Simulation summary

Within r2SCAN meta-GGA, substitutional F at the O site in amorphous InGaZnO₄ quenched at 3 K/ps (at an O site with original In–O bond lengths of 2.06, 2.09 and 2.10 Å) (remark: a learned potential made the glass; not checked against measurements; one site in one model) is found to have a Fermi level, counted upwards from the conduction band minimum, at which the ion takes two electrons and parts into a neutral O vacancy and a distant ion (charge +1) of 0.63 eV.